Computed values

formula & case & method & remark & initial-state C 1s core-level binding energy shift relative to the pristine crystal for an atom 2.6 Å from the defect center [eV] & initial-state C 1s core-level binding energy shift relative to the pristine crystal for an atom 2.7 Å from the defect center [eV] & initial-state C 1s core-level binding energy shift relative to the pristine crystal for an atom 3.2 Å from the defect center [eV] & initial-state C 1s ΔBE referenced to the defect-free host (1 atom, distance to defect center 3.4 Å, algebraic minimum over 2 nonequivalent sites at that distance) [eV] & initial-state C 1s core-level shift (CLS, binding-energy scale) from pristine bulk for one atom in the shell 3.4 Å from the defect center, higher in value of the shell's 2 site classes [eV] & initial-state C 1s core-level binding energy shift relative to the pristine crystal for an atom 3.5 Å from the defect center [eV] \\
\hline
4H-SiC & substitutional chlorine impurity at the carbon site neighboring a substitutional nitrogen impurity at the carbon site, 4H polytype, charge +2, on the C site with 4 Si at 1.88 to 1.90 Å & r2SCAN & such values missed their lab check & 0.87 & 0.88 & 1.04 & 0.54 & 1.05 & 0.81 \\